First-principles data

Compound	Symmetry	Method	Remark	Energy of mixing from CaTiO3 and MgTiO3 in the Pnma structure [meV/atom]
CaMgTi2O6	Pmn21	hybrid DFT (HSE06)	doubtful: the cell and its end members may not have kept one structure	24.90
CaMg3Ti4O12	Pm	DFT (r2SCAN)	doubtful: the cell and its end members may not have kept one structure	18.89
Ca3MgTi4O12	Pm	DFT (r2SCAN)	doubtful: the cell and its end members may not have kept one structure	17.39